{"compound": "Mg2PbZnTe4", "space_group": "Pm", "system": "under uniaxial strain of +0.5% in the [100] direction", "method": "evGW0@r²SCAN", "calculated direct gap E_g,dir [eV]": 2.271, "median of the energy distribution of optical transitions [eV]": 5.146}
{"compound": "C6H9N3S2", "space_group": "P21", "system": "+2.4% (001) biaxial strain", "method": "HSE12", "calculated direct gap E_g,dir [eV]": 3.308, "harmonic mean of the directional hole effective masses [m0]": 3.152}